DFT results

## zb-AlN:Sc with Sc on 16.7% of cation sites, stress-free, Al40Sc8N48 SQS supercell, one configuration
r²SCAN results
remark: not checked against measurements
relative energy with respect to the wurtzite phase: 64.1 meV per formula unit

## near-interface Ga_Hf in an a-HfO2/a-InGaZn4O7 stack, 3.8 Å from interface 1 in a-HfO2, coordinated by 7 O
TASK results
remark: one site in one model; includes a wider rearrangement of the stack; not converged with the cell's size; its depth differs with its charge; the same calculation in HSE06 missed its lab check
spacing of the (q/q−1) and (q+1/q) charge transition levels, U_eff = ε(q/q−1) − ε(q+1/q), at q = 0: -0.78 eV

## amorphous In2O3, O atom (bonded to 4 In; 3.41 Å from the defect) at interstitial H (charge -1; as a hydroxyl; nearest metals In at 2.6 Å, In at 2.7 Å, In at 2.7 Å, In at 2.8 Å and In at 2.9 Å)
LAK on r²SCAN geometries results
remark: such values missed their lab check; a learned potential made the glass; it may ionize in a larger cell; metals trap two of the electrons, and in HSE06 such forms are almost never as stable as charge +1
C_Q(¹⁷O): -1.55 MHz

## unsupported 5-cation-layer HfO2 (111) slab cleaved from the cubic Fm-3m phase, at +3% biaxial strain, bare, held to its symmetry
one-shot HSE06 on r²SCAN+rVV10 orbitals and geometries results
remark: not checked against measurements; keeps its phase only while its symmetry is held; the k-mesh can miss a band edge
mean electron affinity χ of the two faces, referenced to the bulk conduction band minimum: 2.23 eV

## dried a-SiO2 slab with a free OH coverage of 1.4 nm⁻² and strained Si exposed at the surface, surface O atom (bonded to H and Si; donating an H bond to O; 0.8 Å below the adsorbate-free surface's top heavy atom) beside reacted BuPO3H2 (split into C4H10O3P (on Si) and H (on O)), coverage 0.69 × 10¹⁴ cm⁻²
r²SCAN+rVV10 results
remark: one small patch, and a learned potential made the glass; the surface is metastable, as it has a lower form; other products may be lower
r(O-H): 0.98 Å
r(O-Si): 1.60 Å
H···A contact length of the donated hydrogen bond (A = O): 1.77 Å

## reaction AlH2(hfac)* → AlH(hfac)* + H* on Rh(111), hfac: hexafluoroacetylacetonate
r²SCAN+rVV10//rev-vdW-DF2 results
remark: the same calculation in rev-vdW-DF2 missed its lab check; the barrier may be too low, as DFT didn't follow the whole path; the slab's lower magnetic state isn't used
activation energy from the adsorbed reactant: 0.01 eV
ETS − E(gas-phase reactant): -3.93 eV

## cyclo[CH(SiCl2)CHCHCHCH]* → Cp(ads) + SiCl2* on the Co/Si-terminated (110) surface of CoSi2
rev-vdW-DF2 results
remark: this method missed its lab check; the saddle has no imaginary mode on a rigid slab
activation energy from the adsorbed reactant: 0.82 eV

## organosilicate glass (SiCOH) with CH2 as a quarter of its bridges (modelled as Si32C16O48H32), one NH3 molecule, at one cell's bottleneck, in a ring of 9 Si, 3 C and 6 O atoms, centred 2.07 Å from the nearest atom of the undisturbed glass, closest contact H to O 1.94 Å
PBE0-D3(BJ) on r²SCAN+rVV10 geometries results
remark: not checked against measurements; the glass is a bond-switching model
permeation energy barrier ΔE_perm (top of the easiest pathway through the glass, with the free gas as zero): 0.29 eV
migration energy Em (deepest site to the peak of the lowest-barrier path across the glass): 0.78 eV

## single Cu atom on unsupported 1H-phase WS2 monolayer with one W atom removed, at the saddle point for penetration through the sheet
r²SCAN+rVV10 results
sheet distortion energy (E_dist): 0.19 eV

## clean Cu(111) surface, reaction Hf(NO3)4 → HfN4O12* (with its ring open) at a full inhibitor layer of aniline (bound by aniline → C6H6N* + ½ H2; 5.4 per nm²), less one molecule per cell,, 1.48 nm² supercell
r²SCAN+rVV10 results
remark: not checked against measurements
reaction energy before product desorption, relative to the separated reactants: -0.50 eV

## cyclo[C(CHCH)CHCHCHCH](a) → cyclo[C(CHC)CHCHCHCH](a) + H(a) step on a RuAl(100) slab with Al termination
harmonic transition-state theory on optB88-vdW//rev-vdW-DF2 results
remark: the same calculation in rev-vdW-DF2 missed its lab check on barriers
log10 of the forward rate constant in s⁻¹ at 200 °C: 2.8
log10 of the forward rate constant in s⁻¹ at 300 °C: 4.6
log10 of the forward rate constant in s⁻¹ at 400 °C: 5.8
log10(k_rev/s⁻¹) at 300 °C, per site at unit coverages: 10.4

## rocksalt TaC, Ti substituting for Ta
RPBE results
remark: not checked against measurements
diagonal component of the isotropic elastic dipole tensor, P11 = P22 = P33 (positive for lattice expansion): -3.4 eV